Simulation summary

Q: What does r2SCAN+rVV10 give for an F atom (bonded to Ru of the surface) of adsorbed atomic F on O-precovered Ru(0001) (0.25 ML, hcp sites, 2×2) (adsorbed at a surface density of 0.99 × 10¹⁴ per cm²)?
A: The F–Ru bond length to the surface is 1.92 angstrom and the vertical offset Δz from the highest non-H atom of the pre-adsorption surface is 0.7 angstrom.